DFT results

NaIBr2 in P63/mmc, Te substituting for Br, 1 in 16
functional: r2SCAN+D3(BJ)-ATM
net spin magnetic moment per cell: 1 Bohr magnetons
largest atomic spin magnetic moment: 0.322 Bohr magnetons

Ge1 N4 Y2 Zn1 in Fmm2, #42
functional: r²SCAN
mean atomic volume: 14.8 Å3/atom